Calculated properties

Q: What does r2SCAN+SOC give for monoclinic Ba$_{2}$Mg$_{2}$ScBi$_{4}$ (001) (C2/m, no. 12) (14.4 Å thick film)?
A: The work function is 2.3 eV.

Task: estimate the r2SCAN+D3(BJ)-ATM result for tetragonal V$_{8}$Au (101) (I4/mmm, no. 139) (11.6 Å thick film).
Answer: work function 3.7 eV

Q: What does SOGGA give for monoclinic YPt$_{2}$In (010) (P2$_{1}$/m, no. 11) (10.9 Å thick film)?
A: The work function is 4.1 eV.

Task: estimate the BEEF-vdW result for tetragonal MoNi$_{2}$Zn (110) (P4/mmm, no. 123) (7.4 Å thick film).
Answer: work function 4.6 eV

Q: What does DFT (PBEsol) give for the (11-20) surface of TiMo2RuN4 (P-3m1) (7.1 Å film)?
A: The work function is 4.1 eV.

Q: What does r2SCAN meta-GGA give for tetragonal MgLaAgSi$_{2}$ (100) (I$\bar{4}$m2, no. 119) (4.2 Å thick film)?
A: The work function is 3.2 eV.

Q: What does DFT (PBEsol) give for cubic YRhSb (110) (F$\bar{4}$3m, no. 216) (4.6 Å thick film)?
A: The work function is 3.4 eV.

Q: What does r2SCAN meta-GGA give for the (10-10) surface of CaTaN2 (R-3m) (9.1 Å film)?
A: The work function is 3.7 eV.

Task: estimate the DFT (PBEsol) result for cubic VW (110) (Fd$\bar{3}$m, no. 227) (8.7 Å thick film).
Answer: work function 4.9 eV

Q: What does r2SCAN meta-GGA give for orthorhombic Ti$_{2}$NbAl$_{3}$ (100) (Cmmm, no. 65) (9.9 Å thick film)?
A: The work function is 4.1 eV.

Q: What does MS-B86bl give for a slab model of the (100) surface of SrAu$_{5}$Zn (with a thickness of about 11 Å)?
A: The work function is 4.4 eV.

Q: What does r2SCAN meta-GGA give for tetragonal Nb$_{2}$Ru$_{3}$Al (110) (P4/mmm, no. 123) (4.4 Å thick film)?
A: The work function is 4.6 eV.

Task: estimate the SCAN+rVV10 result for the (110) surface of MgHfNiZn (F-43m) (11.1 Å film).
Answer: work function 4.2 eV

Q: What does TASK give for the (100) surface of MnFeCoNi (I-4m2) (6.9 Å film) (remark: doubtful)?
A: The work function is 4.2 eV.

Q: What does r2SCAN+rVV10 give for the (100) surface of Yb3Co (Pnma) (14.3 Å film)?
A: The work function is 2.9 eV.

Q: What does r2SCAN+SOC give for tetragonal BaSr$_{2}$Ca$_{3}$ (110) (P4/mmm, no. 123) (9.7 Å thick film) (remark: doubtful: the cells may differ in a second way, such as a distortion that only some of them made, so their differences needn't come from the stated change)?
A: The work function is 2.6 eV.

Task: estimate the r2SCAN meta-GGA result for a slab model of the (001) surface of Pt$_{3}$AgCu$_{8}$ (~13 Å thick ({111} of the parent cubic lattice), outermost Cu replaced by Ir) (remark: doubtful: the cells may differ in a second way, such as a distortion that only some of them made, so their differences needn't come from the stated change).
Answer: work function 5.6 eV

Task: estimate the HSE06 hybrid DFT result for a (001) film of Pd4Au5 (about 12 Å thick ({100} on the underlying cubic axes)).
Answer: work function 5.1 eV

Task: estimate the r2SCAN meta-GGA result for tetragonal Hf$_{4}$NbN$_{4}$ (001) (I4/m, no. 87) (4.5 Å thick film).
Answer: work function 2.8 eV

Q: What does DFT (PBEsol) give for tetragonal Zr$_{3}$Se$_{2}$ (100) (I4/mmm, no. 139) (7.3 Å thick film)?
A: The work function is 3.8 eV.

Task: estimate the HSE12s result for monoclinic Ba$_{2}$Au$_{6}$AgZn (010) (C2/m, no. 12) (13.8 Å thick film).
Answer: work function 3.9 eV

Task: estimate the HSE06 hybrid DFT result for hexagonal ZrAuIn (10$\bar{1}$0) (P$\bar{6}$2m, no. 189) (18.7 Å thick film).
Answer: work function 4.0 eV

Task: estimate the DFT (PBEsol) result for orthorhombic TiW$_{2}$AgAl$_{5}$ (010) (Fmm2, no. 42) (13.5 Å thick film).
Answer: work function 4.5 eV

Task: estimate the DFT (PBEsol) result for orthorhombic Mg$_{2}$La$_{3}$Pt$_{2}$AuIn (010) (Amm2, no. 38) (19.7 Å thick film).
Answer: work function 2.9 eV